{"compound": "oxygen vacancy near the a-Al2O3/a-InGaZn4O7 interface", "system": "0.7 Å into the amorphous Al2O3 from interface 1, at a site bonded to 2 Al + 1 Zn", "method": "HSE", "remark": "one site in one model; shallow levels aren't counted; includes a wider rearrangement of the stack; a lower structure may be missing", "equilibrium charge state over the entire bandgap of amorphous InGaZn4O7 [e]": 2}
{"compound": "Al on Zn's site with added H near the interface of amorphous HfO2 on amorphous InGaZn4O7", "system": "2.3 Å into the amorphous InGaZn4O7 from interface 1", "method": "r²SCAN", "remark": "one site in one model; shallow levels aren't counted", "equilibrium charge state over the entire bandgap of amorphous InGaZn4O7 [e]": 2}